First-principles data

Formula & Case & Functional & Result \\
\hline
aqueous species Al(HSO$_{3}$)(OH)(H$_{2}$O)$_{4}$⁺ & octahedral, singlet, ligand bound by 1 O, protonated at O; ligand, in any protonation state: sulfite & B3LYP-D4/C-PCM with no outer waters & bond length from Al to the ligand's O 1.881 Å; bond length from Al to hydroxide 1.817 Å; shortest bond length from Al to water 1.941 Å; longest bond length from Al to water 1.964 Å \\
[Al(H$_{2}$PO$_{2}$)(H$_{2}$O)$_{5}$]2+ in water & octahedral, singlet, ligand bound by 1 O; ligand, in any protonation state: hypophosphite & B3LYP-D4/C-PCM with no outer waters & bond length from Al to the ligand's O 1.821 Å; shortest bond length from Al to water 1.903 Å; longest bond length from Al to water 1.944 Å \\